Simulation summary

CaLaMg₁₀ (Pmmm) / r2SCAN / absorption of a small sphere in water (400 to 700 nm) 15 μm²/μm³ / absorption of a small sphere in water (700 to 1350 nm) 3.8 μm²/μm³